Calculated properties

PBEsol ΔSCF on r²SCAN+rVV10 geometries gives a C atom (in CH3; bonded to 3 H, and to Ge of the surface) of reacted AlMe2(OiPr) (split into C4H10AlClO (with Cl from the slab, with no bond to the surface) and CH3 (on Ge)) on Cl:Si0.5Ge0.5(100)-(2×1) with both atoms of every dimer singly Cl-terminated (θ = 0.82 nm⁻²) (remark: not checked against measurements; one random arrangement of the alloy; other products may be lower) a C 1s binding energy shift relative to C bonded to 3 H and Al in gas-phase AlMe2(OiPr) of -0.21 eV.